We ran r2SCAN on the Ga–O complex (Ga(In)–O(i)) in bixbyite indium(III) oxide (charge +2, C1 symmetry, local vibrational mode: the 2nd highest of 2, an asymmetric O-O-O stretch) (remark: its lab check passed, but had no case like this) and found that its harmonic vibrational frequency is 681 1/cm and its harmonic LVM frequency with the defect's ¹⁶O replaced by ¹⁸O is 666 1/cm.

When a Ga atom (bonded to 5 O at 1.82 to 2.17 Å; 5.7 Å into the amorphous InGaZnO4 from the interface) in a stack of SiO2 on InGaZnO4 (both amorphous, model 2) is calculated with HSE06 (remark: one small model of the interface), the ground-state Ga partial charge from intrinsic atomic orbitals is 1.09 e.

We ran transition-state theory on rev-vdW-DF2//r2SCAN+rVV10 on MoO2Cl2 adsorbed on a full inhibitor layer of trichloro(propyl)silane (bound by Si(nPr)Cl3 → SiC3H7* + 3 Cl*; 2.0 per nm²) on bare Mo(110) surface (simulation cell cross-section 1.54 nm²) (remark: not checked against measurements; it binds more strongly between the inhibitors; rates may be too high at low temperature; with estimated vibrations) and found that its log10 of the rate coefficient for molecular desorption in s⁻¹ at 250 °C is 12.8.

When the fragmentation of surface-bound SiCl2N(C(CH3)(NCH3))(CH3) into SiCl2 and N,N'-dimethylacetamidinate (Me-amd) adsorbates on IrSi(011) with silicon termination (lattice constants b < a < c) (Me-amd: N,N'-dimethylacetamidinate) is calculated with harmonic transition-state theory on r2SCAN+rVV10//rev-vdW-DF2 (remark: the same calculation in rev-vdW-DF2 missed its lab check on barriers), the log10 of the forward rate coefficient in s⁻¹ at 200 °C is 6.8, the log10 of the forward rate coefficient in s⁻¹ at 300 °C is 7.6, the log10 of the forward rate coefficient in s⁻¹ at 400 °C is 8.2 and the common logarithm of the rate constant of the back reaction in s⁻¹ per site, at 300 °C and unit coverages is 5.0.

When Pca2₁ ZrO2 with 3.12% Be on cation sites, compensated by vacancies on 1.56% of O sites ((111) film, 0% biaxial strain, one Zr31BeO63 SQS) is calculated with r2SCAN+rVV10, the mean qB(Be) is 1.76 e, the mean qB(Zr) is 2.69 e and the mean qB(O) is -1.35 e.

When an In atom (bonded to 6 O; 3.59 Å from the defect) at an O vacancy holding two H (charge +2; as one H on metal and a hydroxyl; the missing O was bonded to 2 In and 2 Zn; nearest metals Zn at 2.0 Å, In at 2.1 Å, In at 2.6 Å, Zn at 3.0 Å and Zn at 3.0 Å) in non-crystalline In-Zn oxide of metal composition In:Zn = 1:2 is calculated with HSE06 on r2SCAN geometries (remark: such values missed their lab check, which had only other elements; a learned potential made the glass), the ¹¹⁵In quadrupolar coupling constant C_Q is 124 MHz.

When an In atom (with a share of the trapped electrons; neighbours O at 2.23, 2.25, 2.28 and 2.30 Å; nearest metal Zn at 3.10 Å; 1.66 Å from the defect) at an O vacancy holding one H (charge -1; as H on metal; the missing O was bonded to 3 In and 1 Zn; nearest metals In at 1.7 Å, In at 2.1 Å, In at 2.5 Å, In at 2.7 Å and Zn at 3.7 Å) in amorphous In-Ga-Zn oxide (In:Ga:Zn = 3:1:2) is calculated with r2SCAN (remark: a learned potential made the glass; it may ionize in a larger cell; metals trap two of the electrons, and in HSE06 such forms are almost never as stable as charge +1), the defect-induced increase in the s-electron population of the atom's sphere is 0.15.

When the etch step (*Si)SiH2(OH) + H2O(g) → *SiH + SiH2(OH)2(g) (H2O breaking the last Si-Si back bond) on H-covered Si(111) with one adatom bound to each topmost Si (supercell cross-section 1.15 nm²) is calculated with r2SCAN+rVV10 (remark: this method missed its lab check on barriers), the E_act (adsorbed reactants → TS) is 1.35 eV, the ΔE‡ measured from the separated reactants is 0.96 eV and the reverse activation energy relative to the adsorbed products is 1.93 eV.

We ran HSE06 (relaxed in HSE06) on missing oxygen atom in the amorphous InGaZnO4 network (realization no. 7 of the 168-atom cell, electron chemical potential at the CBM, atomic reference ½O2) (remark: a learned potential made the glass; not checked against measurements) and found that its lowest defect formation energy over all sites, charge state +2 is 1.91 eV and its lowest defect formation energy over all sites, charge state 0 is 2.45 eV.

When RuO4 adsorbed on a full inhibitor layer of benzotriazole (bound by benzotriazole → C6H4N3* + ½ H2; 4.7 per nm²), less one molecule per cell, on bare Cu(111) surface (simulation cell cross-section 1.48 nm²) is calculated with transition-state theory on optB88-vdW//r2SCAN+rVV10 (remark: not checked against measurements; it binds more strongly between the inhibitors; the adsorbed precursor is ionized, so this holds only at about one per cell; with estimated vibrations), the activation energy of non-dissociative desorption at 250 °C (Arrhenius) is 0.56 eV, the log10 of the rate coefficient for molecular desorption in s⁻¹ at 150 °C is 8.7, the log10 of the rate coefficient for molecular desorption in s⁻¹ at 250 °C is 10.0 and the log10 of the rate coefficient for molecular desorption in s⁻¹ at 350 °C is 10.9.

When the metathesis reaction WF6 + BH3 → WHF5 + BH2F in the gas phase is calculated with r2SCAN-D4//ωB97X-D3(BJ) (ωB97X-V for some structures) (remark: not checked against measurements), the enthalpy change at 298 K from the separated reactants to the singlet activated complex of step 2 of 2 is 22.7 kJ mol⁻¹.

We ran harmonic transition-state theory on optB88-vdW//rev-vdW-DF2 on the reaction HCN* → CN* + H* on Co(0001) (remark: the same calculation in rev-vdW-DF2 missed its lab check on barriers) and found that its log10 of the forward rate coefficient in s⁻¹ at 200 °C is 4.9, its log10 of the forward rate coefficient in s⁻¹ at 300 °C is 6.4, its log10 of the forward rate coefficient in s⁻¹ at 400 °C is 7.5, its common logarithm of the rate constant of the back reaction in s⁻¹ per site, at 300 °C and unit coverages is 5.7 and its log10 of the reactive uptake coefficient per gas-surface collision at T = 300 °C is 0.0.